Calculated properties

| compound | symmetry | system | method | remark | result |
|---|---|---|---|---|---|
| cubic PbGe (1 1 0) surface | F-43m | slab thickness = 11.4 Å | DFT (LDA) | doubtful: it includes the strain energy of another functional's geometry | γ_surf 0.70 J/m^2 |
| pyrite-type ZnSe2 (1 1 0) surface | - | slab thickness = 6.6 Å | HSE06@PBE | - | calculated direct band gap 1.638 eV |